First-principles data

TiCo (Pm-3m); DFT-PBEsol; lattice constant a 2.937 Å; density 7.002 g/cm³; mean distance to the nearest neighbour 2.543 Å; shortest distance between two atoms 2.543 Å [expt.: a = 2.994 Å (cubic)]
ordered Rb0.5K0.5H (R-3m); DFT-PBE; lattice constant a 4.136 Å; lattice constant c 20.31 Å